Calculated properties

Formula	Space group	Method	Result
Hg2Ta2O7	C2/c	r2SCAN meta-GGA	electronic contribution to the dielectric constant 5.95; lowest zone-center optical phonon frequency -52 cm⁻¹; maximum zone-center phonon frequency with LO-TO splitting 946 cm⁻¹
Cs$_{2}$TeSe$_{2}$	No. 44	r2SCAN meta-GGA	electronic contribution to the dielectric constant 6.04
ordered TlIn$_{0.5}$Ga$_{0.5}$Te$_{2}$	No. 121	r2SCAN meta-GGA	electronic contribution to the dielectric constant 11.44
CsLuO2	R32	r2SCAN meta-GGA	electronic contribution to the dielectric constant 3.16; lowest zone-center optical phonon frequency -37 cm⁻¹; maximum zone-center phonon frequency with LO-TO splitting 746 cm⁻¹